When AuF (I4/mmm) is calculated with vdW-DF, the calculated E_gap is 0.00 eV.

When Rb4Au6S5 (P31m) is calculated with DFT-PBEsol, the calculated E_gap is 2.15 eV.